compound, case, theory, zero-point vibrational energy (ZPVE) [eV]
gaseous Ir(MeCp)2, name: bis(methylcyclopentadienyl)iridium, ωB97X-D3(BJ), 6.071